First-principles data

Co native oxide surface model: wurtzite CoO(0001), 5.7 OH/nm², all bridging, reaction O-H* + Ru(EtCp)2 → O-Ru(EtCp)* + EtCpH (Ru(EtCp)2 = bis(ethylcyclopentadienyl)ruthenium) at a full inhibitor layer of butanethiol (bound by BuSH + OH* → C4H9S* + H2O; 5.7 per nm²), less one molecule per cell,, surface cell area 1.40 nm²; HSE06-D3(BJ)//r2SCAN+rVV10 (remark: not checked against measurements; a structure isn't fully relaxed; from a constrained structure, not a true saddle); transition-state energy (relative to the separated reactants): 6.42 eV; activation barrier (from the adsorbed state): 7.00 eV; shift of the transition-state energy by the inhibitor (inhibited less uninhibited surface, each at its best site): 5.24 eV
SiF$_4$ + SiH$_3$ → SiF$_3$ + SiH$_3$F (abstraction, gas phase); transition-state theory with Eckart tunneling on PW6B95-D3(BJ)//ωB97X-D3(BJ); log10 of the rate constant in cm³ molecule⁻¹ s⁻¹ (100 °C, high-pressure limit): -27.8; log10 of the rate constant in cm³ molecule⁻¹ s⁻¹ (200 °C, high-pressure limit): -24.5; log10 of the rate constant in cm³ molecule⁻¹ s⁻¹ (300 °C, high-pressure limit): -22.3; log10 of the rate constant in cm³ molecule⁻¹ s⁻¹ (400 °C, high-pressure limit): -20.8
amorphous In-Ga-Zn-O (In:Ga:Zn = 5:1:3), Ga atom (bonded to 4 O at 1.79 to 1.93 Å), defect-free quenched configuration #4; r²SCAN (remark: such values missed their lab check; a learned potential made the glass); quadrupole coupling C_Q of ⁷¹Ga: -20.6 MHz; field-gradient asymmetry η: 0.66
α-cristobalite SiO$_2$(101) surface with 4.9 single silanol groups per nm², band of the antisymmetric deformation of SiH3 bonded to O (2 modes per cell) at the reacting site after the step Hf-O-H* + SiH3(NiPr2) → Hf-O-SiH3* + HNiPr2 (earlier: HfCl4 binds at O-H and loses Cl as HCl, then H2O replaces the grafted group's Cl with OH, releasing HCl (three times)), 1.6 nm² surface cell; rev-vdW-DF2 (remark: not checked against measurements; the product may have lower forms); infrared intensity (per cell, field normal to the surface): 3.0 km/mol
CCHCHCHCHO adsorbate on Ni(111); optB88-vdW//rev-vdW-DF2 (remark: the same calculation in rev-vdW-DF2 missed its lab check); formation energy (against CH4(g), H2O(g) and H2(g)): 5.48 eV
the aqueous cleavage of the Ge-H bond of Ge(GeH3)2(OH)-H (a cluster model of germanium) by F⁻, 3 further explicit waters, etchant at 1 mol/L, direct path with no adduct; LC-ωPBE-D3(BJ)/SMD//B3LYP-D4 (remark: this method missed its lab check; rough, as its top isn't a saddle; ωB97M-V's barriers for Ge and SiGe are far above those from measured etch rates); Gibbs energy barrier at 25 °C (largest rise from the reactants or any minimum reached first): 156.8 kJ/mol; log10 of the Eyring rate per bond in s⁻¹ (25 °C, 1 mol/L of etchant): -14.7
CuAl$_2$ in I4/mcm, substrate-free layer, 1.1 nm thick, parallel to the (100) plane, 11 atomic planes thick, aluminum outermost on each side, initially 1.09 Å from the aluminum plane beneath, conduction along [001] at 300 K; r²SCAN (remark: not checked against measurements); ballistic conductance per width: 13.3 G₀/nm; ballistic conductance per cross-sectional area: 0.938 ×10¹⁵ S/m²; ratio to the bulk's ballistic conductance per area: 0.842; ratio to the bulk's conductivity (at the same constant relaxation time): 0.742
clean Rh(111) surface, N atom (bonded to 2 H, and to 2 Rh of the surface) of intact adsorbed NH2, 1.01 nm⁻² coverage; RPBE ΔSCF on r2SCAN+rVV10 geometries; core-level N 1s binding energy (from the Fermi level, calibrated to one measured line): 398.14 eV
Pt in Fm-3m, cleavage on the (100) plane, cut between atomic planes 1.97 Å apart; r²SCAN (remark: a lower, probably false magnetic state was set aside); rigid separation energy (at a rigid opening of 0.15 Å): 0.137 J/m²; rigid separation energy (at a rigid opening of 0.3 Å): 0.464 J/m²; rigid separation energy (at a rigid opening of 0.45 Å): 0.886 J/m²; rigid separation energy (at a rigid opening of 0.54 Å): 1.155 J/m²; rigid separation energy (at a rigid opening of 0.6 Å): 1.336 J/m²; rigid separation energy (at a rigid opening of 0.8 Å): 1.912 J/m²
solid Mo(C4H6F3O)4O (C4H6F3O has SMILES CC(C)([O-])C(F)(F)F), molecular crystal, space group P-1, hypothetical packing copied from the W analogue; r2SCAN+rVV10//rev-vdW-DF2 (remark: the same calculation in rev-vdW-DF2 missed its lab check on differences between like compounds; melting and decomposition are ignored; a very soft mode may overstate the entropy and pressure); log10 of the vapor pressure in Pa (25 °C): -6.4; log10 of the vapor pressure in Pa (75 °C): -3.0; log10 of the vapor pressure in Pa (125 °C): -0.4; log10 of the vapor pressure in Pa (175 °C): 1.6; sublimation temperature at a vapor pressure of 1 Torr: 464 K
the gas-phase dissociative ionization e⁻ + C2F5COF → CF2CF2CFO⁺ (rearranged) + F + 2 e⁻, parent molecule: pentafluoropropionyl fluoride; r2SCAN-D4//ωB97X-D3(BJ); thermochemical threshold energy at 0 K: 14.04 eV
ZrNi$_2$Al$_5$ in I4/mmm, single-crystalline, specularity parameter p = 0, average over crystal orientations; r2SCAN with spin–orbit coupling + a Boltzmann size-effect model (remark: not checked against measurements; its bulk resistivity comes from a calculation that missed its lab check); square-wire resistivity at 295 K (5 nm wide): 60.3 μΩ cm; square-wire resistivity at 295 K (10 nm wide): 38.2 μΩ cm; square-wire resistivity at 295 K (20 nm wide): 26.9 μΩ cm; square-wire resistivity at 295 K (50 nm wide): 20.2 μΩ cm
amorphous In-Ga-Zn-O (In:Ga:Zn = 1:1:2), In atom (neighbours O at 2.09, 2.14, 2.14, 2.14, 2.27 and 2.59 Å; nearest metal In at 3.03 Å; 3.8 Å from the defect) at an O vacancy (charge +1; the missing O was bonded to 1 In, 1 Ga and 2 Zn; nearest metals Zn at 1.8 Å, Zn at 2.1 Å, In at 2.1 Å, Ga at 2.4 Å and Zn at 3.5 Å); LAK on r2SCAN geometries (remark: a learned potential made the glass; it may ionize in a larger cell; this form is never the stable one in HSE06); net s spin on the atom (in its PAW sphere): 0.003 electrons; net p spin on the atom (in its PAW sphere): 0.000 electrons; net d spin on the atom (in its PAW sphere): 0.000 electrons
diamond-cubic Ge in Fd-3m, Pd$_{\mathrm{Ge}}$ defect, neutral point defects, number density 1·10²⁰ cm⁻³; r2SCAN + T-matrix and Boltzmann transport (remark: this method missed its lab check; the change in the bonds probably reaches beyond the atoms calculated; rough, as its electronic state depends on the k-points; rough, as an atom is too loosely held to be harmonic; rough, as its distortion may be an artifact of one k-point); lattice thermal conductivity at 300 K (with only the defect's mass change): 56.0 W/(m K); lattice thermal conductivity at 300 K (with only the defect's force-constant change): 19.1 W/(m K)
amorphous Al2O3 with 7.2 OH per nm², reaction O-H* + SiMe3(NEt2) → O-SiMe3* + HNEt2 (SiMe3(NEt2) = (diethylamino)trimethylsilane), 1.11 nm² cell, gas at 10 Pa; transition-state theory on optB88-vdW//r2SCAN+rVV10 (remark: r2SCAN+rVV10 missed its lab check on sticking probabilities; one patch of a glass that a learned potential made; the slab has a lower form); Arrhenius activation energy of the reaction from the adsorbed state (250 °C): 0.97 eV; log10 of the rate constant of the reaction from the adsorbed state in s⁻¹ (250 °C): 1.7; log10 of the reverse rate constant in s⁻¹ (250 °C): -2.2; log10 of the reaction probability per collision (250 °C): -5.9
aqueous-phase silicon–oxygen bond scission by HF in silicon oxynitride modeled as the SiF$_3$-OSi(NH$_2$)$_3$ cluster, 3 additional explicit water molecules, 1 M etchant, associative mechanism; LC-ωPBE-D3(BJ)/SMD//B3LYP-D4 (remark: this method missed its lab check); Gibbs energy of the fourth transition state relative to the separated reactants (H transfer, 25 °C): -15.8 kJ/mol; Gibbs energy of the fourth intermediate relative to the separated reactants (adduct, 25 °C): -21.0 kJ/mol; Gibbs energy of the fifth transition state relative to the separated reactants (Si-O breaks, 25 °C): -17.0 kJ/mol; Gibbs energy of the product complex relative to the separated reactants (25 °C): -39.9 kJ/mol
gaseous SbCl2(SMe), name: dichloro(methanethiolato)antimony; binary-encounter-Bethe (BEB) theory on Hartree-Fock orbitals with an ωB97M-V threshold (remark: not checked against measurements); peak total electron-impact ionization cross section: 17.0 Å²; electron energy at the peak of the ionization cross section: 65 eV
copper substituted for tungsten at the (112)[1-10] symmetrical tilt grain boundary in C11b-structured WSi$_2$, solute coverage of one atom per 0.82 nm²; RPBE (remark: not checked against measurements); segregation energy from a substitutional site in bulk WSi2 (negative if bound) (most stable site): -0.37 eV
initially bare anatase TiO2(101), after adsorbing 7.8 HCl per nm², removal of one surface atom as TiCl4(g), 1.16 nm² cell; r2SCAN+rVV10 (remark: not checked against measurements; an upper bound); removal energy (at the easiest site found, with any ligands taken from the surface): 1.84 eV
M-phase (P21/c) ZrO$_2$ (001) film with 4 layers of metal ions and vacuum on both sides, 2 F in place of one O, substitution density 2 per 27 Å² on each surface; r2SCAN+rVV10 (remark: not checked against measurements; the k-mesh can miss a band edge); electron affinity (from the bulk band edge, mean of both faces): 5.21 eV
clean W(110) surface, HfI4 adsorbed on a full inhibitor layer of pyridine (bound by pyridine → C5H4N* + ½ H2; 4.7 per nm²), less one molecule per cell,, surface cell area 1.48 nm²; transition-state theory on rev-vdW-DF2//r2SCAN+rVV10 (remark: not checked against measurements; it binds more strongly between the inhibitors; with estimated vibrations); Arrhenius activation energy of molecular desorption (250 °C): 0.81 eV; log10 of the rate constant of molecular desorption in s⁻¹ (150 °C): 8.2; log10 of the rate constant of molecular desorption in s⁻¹ (250 °C): 10.1; log10 of the rate constant of molecular desorption in s⁻¹ (350 °C): 11.4
SiMe3(OMe) adsorbed on bare Ir(111), associative (non-dissociative) adsorption at 0.98 nm⁻²; r2SCAN+rVV10; shortest bond from adsorbate O to surface Ir: 2.38 Å; largest change in Si-O bond length on adsorption: 0.050 Å; largest change in C-O bond length on adsorption: 0.017 Å; largest change in Si-C bond length on adsorption: -0.012 Å
amorphous Si$_3$N$_4$ with surface densities of 4.3 NH$_2$ and 4.3 NH per nm², reaction [C5H7O2]* + HfCp(OMe)3 → OMe* + [C5H7O2]Hf(C5H5)(OMe)2 (HfCp(OMe)3 = (cyclopentadienyl)trimethoxohafnium) at a full inhibitor layer of acetylacetone (enol) (bound by Hacac + NH2* → C5H7O2* + NH3; 3.4 per nm²), surface cell area 1.16 nm², p = 10 Pa; transition-state theory on HSE06-D3(BJ)//r2SCAN+rVV10 (remark: not checked against measurements; from a constrained structure, not a true saddle; its edge-sharing tetrahedra may be unusually reactive; one patch of a glass that a learned potential made; the final products' energy is unknown; the slab has a lower form; with estimated vibrations); log10 of the net rate per site in s⁻¹, ignoring competing reactions (150 °C): -51.2; log10 of the net rate per site in s⁻¹, ignoring competing reactions (250 °C): -42.5; log10 of the net rate per site in s⁻¹, ignoring competing reactions (350 °C): -36.5
A-type La$_2$O$_3$, N$_{\mathrm{O}}$ defect, charge 0, spin 1/2, on the O site with 6 La at a mean 2.73 Å, about D3d symmetry, nucleus: La with 6 O at 2.35 to 2.73 Å and 1 N at 2.76 Å, 2.76 Å from the atom with the most spin, mean of 6 alike; r2SCAN on HSE06 geometries (remark: the isotropic part lacks core polarization); isotropic ¹³⁹La hyperfine coupling a: 5.99 MHz; axial ¹³⁹La hyperfine coupling b (A∥ = a + 2b): 10.4 MHz